Crystal  Space group  Case  Theory  Deformation potential Ξ of the conduction band [eV]
Zn2Si2SbAs3  C2  -  strained cells' levels (r2SCAN, without spin-orbit coupling)  2.4
Cu2InAlSe2S2  P1  -  strained cells' levels (r2SCAN, without spin-orbit coupling)  5.3
InSb3Se6  P21/m  -  strained cells' levels (r2SCAN, without spin-orbit coupling)  2.9
Cu2ZnSiTe2S2  C2  -  strained cells' levels (r2SCAN, without spin-orbit coupling)  5.8
sulvanite Cu3NbTe4  P-43m  -  strained cells' levels (r2SCAN, without spin-orbit coupling)  2.0
BeZnGe2As4  I-4  -  strained cells' levels (r2SCAN, without spin-orbit coupling)  3.2
In3GaO6  R3  temperature: 900, bands: hse06, carriers: electrons, doping: 19  strained cells' levels (r2SCAN, without spin-orbit coupling)  6.7
chalcopyrite MgSnAs2  -  -  strained cells' levels (r2SCAN, without spin-orbit coupling)  4.4
cubic K2Sn2O3  -  -  strained cells' levels (r2SCAN, without spin-orbit coupling)  2.1
Al2Te2Se  Imm2  -  strained cells' levels (r2SCAN, without spin-orbit coupling)  2.6
AgMg2InTe4  I-42m  -  strained cells' levels (r2SCAN, without spin-orbit coupling)  3.7
W2SbAs3O12  Pm  temperature: 900, bands: hse06, carriers: electrons, doping: 19  strained cells' levels (r2SCAN, without spin-orbit coupling)  4.3
Zn2Al2S5  C2  temperature: 300, bands: hse06, carriers: electrons, doping: 19  strained cells' levels (r2SCAN, without spin-orbit coupling)  3.0
Ag2MgGeTe4  I-42m  -  strained cells' levels (r2SCAN, without spin-orbit coupling)  3.7
Mg4CdSe5  I-4  temperature: 600, bands: hse06, carriers: electrons, doping: 19  strained cells' levels (r2SCAN, without spin-orbit coupling)  3.1
AgAlTe2  I-42d  temperature: 600, bands: hse06, carriers: electrons, doping: 19  strained cells' levels (r2SCAN, without spin-orbit coupling)  6.1
Y2ScN3  P-3m1  temperature: 300, bands: hse06, carriers: electrons, doping: 19  strained cells' levels (r2SCAN, without spin-orbit coupling)  5.1
Mg2SnGeP4  I-4  -  strained cells' levels (r2SCAN, without spin-orbit coupling)  1.4
MgHgTe2  R3m  -  strained cells' levels (r2SCAN, without spin-orbit coupling)  4.2
Mg5Te4S  I-4  temperature: 600, bands: hse06, carriers: electrons, doping: 19  strained cells' levels (r2SCAN, without spin-orbit coupling)  3.1
HgCd2Se2S  Cmc21  -  strained cells' levels (r2SCAN, without spin-orbit coupling)  4.4
olivine-type Ca2GeO4  -  -  strained cells' levels (r2SCAN, without spin-orbit coupling)  1.6
ordered chalcopyrite ZnSnP2  -  temperature: 900, bands: hse06, carriers: electrons, doping: 19  strained cells' levels (r2SCAN, without spin-orbit coupling)  6.4
YVO2(SeO3)2  P21/c  -  strained cells' levels (r2SCAN, without spin-orbit coupling)  0.6
BaPo  Fm-3m  -  strained cells' levels (r2SCAN, without spin-orbit coupling)  3.1
LaInO3  P63cm  -  strained cells' levels (r2SCAN, without spin-orbit coupling)  2.3
Mg6Se5S  C2/m  -  strained cells' levels (r2SCAN, without spin-orbit coupling)  1.4
CsPO3  P21/c  -  strained cells' levels (r2SCAN, without spin-orbit coupling)  3.7
MgCd3Te4  Amm2  -  strained cells' levels (r2SCAN, without spin-orbit coupling)  4.7
imiterite Ag2HgS2  -  -  strained cells' levels (r2SCAN, without spin-orbit coupling)  4.5
monoclinic Cu2SiS3  Cc  -  strained cells' levels (r2SCAN, without spin-orbit coupling)  6.8
AsS2  P21  -  strained cells' levels (r2SCAN, without spin-orbit coupling)  2.4